Computed values

When Ag₂CuAl₂ (space group Immm) (under biaxial strain of -1% in the (001) plane) is calculated with PET-MAD-S 1.6 (machine-learned potential), the energy relative to the unstrained cell is 1.455 meV/atom and the mean in-plane stress, positive in tension is -1.501 GPa.
When InSbSeTe2 (space group R3m) (+1.5% uniaxial strain along [1-100]) is calculated with DFT-LDA, the energy relative to the unstrained cell is 1.175 meV/atom and the uniaxial stress, positive in tension is 0.879 GPa.
When cubic SrSnO₃ (space group Pm3̄m) (-1% uniaxial deformation along [001]) is calculated with DFT (PBE), the energy relative to the unstrained cell is 1.175 meV/atom and the uniaxial stress, positive in tension is -2.557 GPa.
We ran DFT (r2SCAN) on TiW₄Ru₅ (space group P4/mmm) (under biaxial strain of +1.6% in the (001) plane) (remark: doubtful) and found that its energy relative to the unstrained cell is 9.827 meV/atom.
We ran DFT (PBE) on Na₂CaOF₂ (space group P4/mmm) (under biaxial strain of -0.5% in the (001) plane) and found that its energy relative to the unstrained cell is 0.245 meV/atom and its mean in-plane stress, positive in tension is -0.477 GPa.
We ran DFT (PBEsol) on BaSrZrSnO₆ (space group F4̄3m) (under biaxial strain of +1.2% in the (001) plane) and found that its energy relative to the unstrained cell is 4.058 meV/atom and its mean in-plane stress, positive in tension is 3.907 GPa.
We ran GFN1-xTB (tight binding) on Ti4C3N (space group R-3m) (-0.75% biaxial strain in the (0001) plane) and found that its energy relative to the unstrained cell is 1.548 meV/atom and its mean in-plane stress, positive in tension is -3.680 GPa.
When HfZr4NbN6 (space group Cm) (+1.5% biaxial strain in the (001) plane) is calculated with PET-MAD-S 1.6 (machine-learned potential), the energy relative to the unstrained cell is 7.530 meV/atom and the mean in-plane stress, positive in tension is 6.587 GPa.
We ran DFT-LDA on SiGe (space group P3m1) ([11̄00] axis strained by +1%, remaining dimensions unchanged) and found that its energy relative to the unstrained cell is 0.989 meV/atom and its uniaxial stress, positive in tension is 1.660 GPa.
We ran PET-OMat-S (machine-learned potential) on a sheet of GaS (+3.6% biaxial strain in its plane) and found that its energy relative to the unstrained cell is 20.61 meV/atom and its mean in-plane stress, positive in tension is 2.934 N/m.
When YNi₄B (space group P6/mmm) (under biaxial strain of +3.6% in the (101̄0) plane) is calculated with PET-OMAD-S (machine-learned potential), the energy relative to the unstrained cell is 27.74 meV/atom and the mean in-plane stress, positive in tension is 9.782 GPa.
When 2H-BaMnO₃ (space group P6₃/mmc) (under biaxial strain of +1% in the (101̄0) plane) is calculated with SevenNet-0 (machine-learned potential) (remark: not the ground state), the energy relative to the unstrained cell is 1.524 meV/atom and the mean in-plane stress, positive in tension is 1.664 GPa.
We ran SevenNet-l3i5+D3(BJ) (machine-learned potential) on Ga6Al2TeSe7 (space group P3m1) (-0.5% biaxial strain in the (10-10) plane) and found that its energy relative to the unstrained cell is 0.204 meV/atom and its mean in-plane stress, positive in tension is -0.267 GPa.
When Ge₅C₃ (space group P4̄3m) (-2% uniaxial deformation along [001]) is calculated with DFT (PBE), the energy relative to the unstrained cell is 3.455 meV/atom and the uniaxial stress, positive in tension is -3.501 GPa.
When K₄ZnAsP (space group R3m) (+3% uniaxial deformation along [112̄0]) is calculated with DFT (PBEsol), the energy relative to the unstrained cell is 2.444 meV/atom and the uniaxial stress, positive in tension is 0.777 GPa.
When ScN (space group P6₃/mmc) (applied [0001]–[11̄00] shear of +1.12%) is calculated with DFT-LDA, the energy relative to the unstrained cell is 0.690 meV/atom and the shear stress is 1.530 GPa.
When wurtzite GaN (under biaxial strain of -1.2% in the (112̄0) plane) is calculated with DFT (PBE), the energy relative to the unstrained cell is 3.958 meV/atom and the mean in-plane stress, positive in tension is -4.401 GPa.
When NbP (space group I4₁md) (-3% (001) biaxial strain, out-of-plane dimension fixed) is calculated with DFT (PBEsol), the energy relative to the unstrained cell is 48.64 meV/atom and the mean in-plane stress, positive in tension is -17.73 GPa.
When HfWO₄ (space group P2₁) (applied [100]–[010] shear of +4.5%) is calculated with DFT (PBEsol), the energy relative to the unstrained cell is 8.000 meV/atom and the shear stress is 5.220 GPa.
We ran SCAN on SrGa2 (space group P6/mmm) (-4.5% uniaxial strain along [1-100], other dimensions held) (remark: doubtful) and found that its energy relative to the unstrained cell is 23.35 meV/atom.
We ran revPBE on a two-dimensional (2D) nanosheet of MoSe₂ (+3% in-plane biaxial strain) and found that its energy relative to the unstrained cell is 21.42 meV/atom and its mean in-plane stress, positive in tension is 3.469 N/m.
When cubic perovskite BaTiO₃ (-1.2% uniaxial deformation along [110]) is calculated with DFT (r2SCAN), the energy relative to the unstrained cell is 1.757 meV/atom and the uniaxial stress, positive in tension is -3.708 GPa.
We ran CHGNet 0.3.0 (machine-learned potential) on InGa₃O₆ (space group Cm) (under biaxial strain of -1.6% in the (100) plane) and found that its energy relative to the unstrained cell is 2.454 meV/atom and its mean in-plane stress, positive in tension is -2.056 GPa.
We ran DFT (PBE) on Ba₂TiSnO₆ (space group P4mm) (under biaxial strain of +2% in the (001) plane) (remark: doubtful) and found that its energy relative to the unstrained cell is 8.889 meV/atom.